Computed values

When the band of the rock of CH3 bonded to C (mixed with the twist of CH2 bonded to C and Zn; the higher in wavenumber of 2 such; one mode per cell) at the reacting site after the step O-SiMe3* + ZnEt2 → O-ZnEt* + SiMe3Et (earlier: SiMe3(NMe2) binds at O-H and loses NMe2 as HNMe2) on hydroxyl-covered (0001) face of alpha-Al2O3 with 15.3 bridged OH groups/nm² (cell covering 1.4 square nanometres) is calculated with r²SCAN+rVV10 (remark: such values missed their lab check in r2SCAN+rVV10; the product may have lower forms), the harmonic wavenumber is 1255 cm-1 and the harmonic wavenumber with D in place of H is 978 cm-1.
We ran rev-vdW-DF2 on the band of the Ga-O stretch of OH bonded to Ga (the higher in wavenumber of 2 such; one mode per cell) at the reacting site before the step O-H* + O-AlMe2* → (O)2AlMe* + CH4 (earlier: AlMe3 monomer binds at O-H and loses Me as CH4) on amorphous InGaZnO4 with a surface OH density of 6.9 nm⁻² (cell covering 1.2 square nanometres) (remark: such values missed their lab check in r2SCAN+rVV10; one small patch, and a learned potential made the glass) and found that its harmonic wavenumber is 641 cm-1.
We ran rev-vdW-DF2 on the band of the O-H stretch of OH bonded to Al (one mode per cell) on OH/H2O-terminated AlN(0001) (3:1 ratio, all surface Al atoms capped) (cell covering 1.0 square nanometres) (remark: the slab has an unscreened polarization field) and found that its harmonic wavenumber is 3665 cm-1.
When the band of the rock of CH2 bonded to C and N (mixed with the rock of CH3 bonded to C; rock of CH3 bonded to N; the higher in wavenumber of 2 such; one mode per cell) at the reacting site before the step O-H* + (O)2Hf(NEtMe)2* → (O)3Hf(NEtMe)* + HNEtMe (earlier: Hf(NEtMe)4 binds at O-H and loses NEtMe as HNEtMe, then the grafted group loses NEtMe as HNEtMe to another O-H) on amorphous SiO2 with a surface OH density of 4.1 nm⁻² (cell covering 1.5 square nanometres) is calculated with PBEsol (remark: such values missed their lab check in r2SCAN+rVV10; one small patch, and a learned potential made the glass), the harmonic wavenumber is 1110 cm-1.
When the Be-vacancy pair (Be_Ga–V_Sb) in zinc-blende gallium antimonide (charge +2, C3v symmetry, local vibrational mode: the 2nd highest of 2) is calculated with HSE06 at r²SCAN's lattice, the harmonic wavenumber (64-site cell, one k-point) is 275 cm-1.
When the band of the Pt-C stretch of CH3 bonded to two Mo and Pt (mixed with the Pt-C stretch of CH3 bonded to Pt; one mode per cell) at the reacting site after the step Pt(MeCp)Me3 → Pt(MeCp)Me2* + Me* on bare Mo(110) (1.1 nm² cell) is calculated with PBEsol (remark: such values missed their lab check in r2SCAN+rVV10; other bonds also changed, which the equation doesn't show; the product may have lower forms), the harmonic wavenumber is 505 cm-1.
We ran r2SCAN on the S-vacancy pair (S_N–V_Ga) in wurtzite gallium nitride (P6_3mc) (charge -2, Cs symmetry, local vibrational mode: the 4th highest of 4, in a phonon gap) (remark: its lab check passed, but had no case like this) and found that its harmonic wavenumber is 364 cm-1 and its harmonic wavenumber (³⁴S in place of ³²S at the defect's S) is 359 cm-1.
We ran r²SCAN+rVV10 on the band of the skeletal bend at C bonded to three C and Pt (mixed with the skeletal bend at CH bonded to two C and Pt; the higher in wavenumber of 2 such; one mode per cell) at the reacting site after the step Pt(MeCp)Me3 → Pt(MeCp)Me2* + Me* on Ru(0001) surface with a (2×2) overlayer of O in hcp hollows at 0.25 ML coverage (cell covering 1.0 square nanometres) (remark: such values missed their lab check in r2SCAN+rVV10; the product may have lower forms) and found that its harmonic wavenumber is 569 cm-1 and its harmonic wavenumber with D in place of H is 506 cm-1.
We ran r2SCAN on the Cu-Li pair (Cu_Zn–Li_i) in B4 zinc oxide (charge +1, C1 symmetry, local vibrational mode: the highest of 2, mainly a stretch of O-Li) (remark: its lab check passed, but had no case like this; may lie within the host's longitudinal optical band) and found that its harmonic wavenumber is 612 cm-1, its harmonic wavenumber (⁶Li in place of ⁷Li at the defect's Li) is 634 cm-1 and its harmonic wavenumber (¹⁸O in place of ¹⁶O at an O 1.88 Å from the defect's Li) is 602 cm-1.
We ran PBEsol on the band of the symmetric Rh-O stretch of O bonded to C and three Rh (mixed with the motion of the slab's own bonds; skeletal bend at Rh bonded to O and 9 Rh; one mode per cell) at the reacting site before the step OMe* → O* + CH3* (earlier: OMe is adsorbed alone) on Rh(111) with no preadsorbed species (cell covering 1.0 square nanometres) (remark: such values missed their lab check in r2SCAN+rVV10) and found that its harmonic wavenumber is 323 cm-1.
We ran r²SCAN+rVV10 on the band of the rock of CH2 bonded to C and Ru (mixed with the rock of CH3 bonded to C; twist of CH2 bonded to C and Ru; the lower in wavenumber of 2 such; one mode per cell) at the reacting site after the step Ru(dmbd)(CO)3 → Ru(dmbd)(CO)2* + CO* (dmbd = 2,3-dimethylbutadiene) on Al(111) with no preadsorbed species (cell covering 1.1 square nanometres) (remark: such values missed their lab check in r2SCAN+rVV10; the product may have lower forms) and found that its harmonic wavenumber is 1013 cm-1 and its harmonic wavenumber with D in place of H is 809 cm-1.
When a loss peak (mostly the Ge-H stretch of GeH bonded to three Si) in the infrared difference spectrum (after less before, reacting groups only, field normal to the surface, 20 cm-1 line width) of the step Cl* + H* → HCl(g) (at two top atoms that face each other across a trough (Ge-Cl and Ge-H)) on otherwise H-covered Si(110) (1.3 nm² cell) is calculated with r²SCAN+rVV10 (remark: the product may have lower forms), the harmonic wavenumber is 2098 cm-1.
When the band of the torsion of OH bonded to Hf (mixed with the bend of OH bonded to Hf; motion of the slab's own bonds; one mode per cell) at the reacting site after the step O-H* + O-Hf(OH)3* → (O)2Hf(OH)2* + H2O (earlier: HfCl4 binds at O-H and loses Cl as HCl, then H2O replaces the grafted group's Cl with OH, releasing HCl (three times)) on hydroxylated monoclinic HfO2(-111), with 2.3 terminal OH and 2.3 bridging OH per nm² (1.3 nm² cell) is calculated with rev-vdW-DF2 (remark: such values missed their lab check in r2SCAN+rVV10; the product may have lower forms; less sure, as it couples to atoms that were held), the harmonic wavenumber is 296 cm-1.
We ran RPBE at r²SCAN's lattice on Ca on Zr's site next to Si on Zr's site in monoclinic ZrO2 (P21/c) (charge -2, C1 symmetry, local vibrational mode: the 2nd highest of 3) (remark: its lab check passed, but had no case like this) and found that its harmonic wavenumber is 849 cm-1.
We ran r2SCAN on the N-Sn pair (N_Ge–Sn_Ge) in diamond-cubic germanium (Fd-3m) (at the measured lattice, charge -1, Cs symmetry, local vibrational mode: the 2nd highest of 2) (remark: the structure may be metastable in r2SCAN) and found that its harmonic wavenumber is 542 cm-1, its harmonic wavenumber (64-site cell, one k-point) is 532 cm-1 and its harmonic wavenumber (¹⁵N in place of ¹⁴N at the defect's N) is 525 cm-1.
We ran r²SCAN+rVV10 on the band of the symmetric N-H stretch of NH2 bonded to Si (one mode per cell) at the reacting site before the step N-H* + N-HfCl3* → (N)2HfCl2* + HCl (earlier: HfCl4 binds at N-H and loses Cl as HCl) on (0001) surface of β-Si3N4 bearing 6.0 NH2 and 6.0 NH per square nanometer (cell covering 1.5 square nanometres) (remark: such values missed their lab check in r2SCAN+rVV10) and found that its harmonic wavenumber is 3550 cm-1, its anharmonic wavenumber (Morse estimate) is 3392 cm-1 and its harmonic wavenumber with D in place of H is 2568 cm-1.